clean amorphous HfO₂, tricarbonyl(trimethylenemethane)ruthenium adsorbed, 1.19 nm² supercell by transition-state theory on r2SCAN+rVV10 (remark: one patch of a glass that a learned potential made; the adsorbed molecule has a nearly broken bond) => E_a(molecular desorption, 250 °C) in the Arrhenius rate law 1.19 eV, log10 of the pre-exponential factor for molecular desorption in s⁻¹ at 250 °C 18.6, log10[k_des,mol (s⁻¹)] at 150 °C 4.4, log10[k_des,mol (s⁻¹)] at 250 °C 7.1, log10[k_des,mol (s⁻¹)] at 350 °C 8.9, log10[k_des,mol (s⁻¹)] at 450 °C 10.2